Simulation summary

1. alpha-Al2O3 (space group R-3c), Pd on Al's site, net spin 0 μB at charge +1 and 1 μB at charge 0: HSE06 (remark: such barriers missed their lab check, and real ones can be far lower) classical capture barrier from the configuration-coordinate curves (hole capture at charge 0) 0.62 eV, Marcus capture barrier (hole capture at charge 0) 0.45 eV
2. bixbyite In₂O₃ (space group Ia-3, cubic), indium-site vanadium, on the In site with 6 O neighbours at a mean 2.19 Å, net spin 1 μB at charge +1 and 2 μB at charge 0: HSE06 (remark: the carrier changes its orbital on the way; the host also self-traps holes; from an extrapolated curve; such barriers missed their lab check, and real ones can be far lower) classical capture barrier from the configuration-coordinate curves (hole capture at charge 0) 0.34 eV, Marcus capture barrier (hole capture at charge 0) 0.32 eV
3. 4H-SiC, silicon-site niobium (NbSi), on the quasi-cubic site of Si, net spin 1 μB at charge 0 and 2 μB at charge -1: DD-r²SCAN (remark: such barriers missed their lab check, and real ones can be far lower) classical capture barrier from the configuration-coordinate curves (electron capture at charge 0) 0.05 eV, Marcus capture barrier (electron capture at charge 0) 0.03 eV
4. cubic InP (space group F-43m, cubic), indium-site gold (AuIn), net spin 3 μB at charge +1 and 2 μB at charge 0: HSE06 (remark: the spin is unsure; from an extrapolated curve; such barriers missed their lab check, and real ones can be far lower) classical capture barrier from the configuration-coordinate curves (electron capture at charge +1) 2.00 eV
5. InGaZnO₄ (space group P2/m, monoclinic), defect pair of a hydrogen interstitial defect and the zinc vacancy (Hᵢ–V_Zn), with its cations ordered, net spin 1 μB at charge 0 and 0 μB at charge -1: DD-r²SCAN (remark: one charge is never the lowest (negative U); such barriers missed their lab check, and real ones can be far lower) classical capture barrier from the configuration-coordinate curves (electron capture at charge 0) 0.31 eV
6. monoclinic HfO₂ (space group P2₁/c, monoclinic), defect pair of the oxygen vacancy and hafnium-site indium (VO–InHf), on the O site with 3 Hf neighbours at a mean 2.08 Å, net spin 0 μB at charge -1 and 1 μB at charge -2: DD-r²SCAN (remark: such barriers missed their lab check, and real ones can be far lower) classical capture barrier from the configuration-coordinate curves (electron capture at charge -1) 0.02 eV, Marcus capture barrier (electron capture at charge -1) 0.02 eV
7. diamond cubic Si, magnesium at a substitutional site (MgSi), net spin 1 μB at charge -1 and 0 μB at charge -2: HISS (remark: such barriers missed their lab check, and real ones can be far lower) classical capture barrier from the configuration-coordinate curves (electron capture at charge -1) 0.08 eV, Marcus capture barrier (electron capture at charge -1) 0.07 eV, Marcus capture barrier (hole capture at charge -2) 0.82 eV
8. beta-Si₃N₄, silicon-site platinum (PtSi), net spin 0 μB at charge 0 and 1 μB at charge -1: r2SCAN (remark: a lower electronic state was found; such barriers missed their lab check, and real ones can be far lower) classical capture barrier from the configuration-coordinate curves (hole capture at charge -1) 0.46 eV, Marcus capture barrier (hole capture at charge -1) 0.24 eV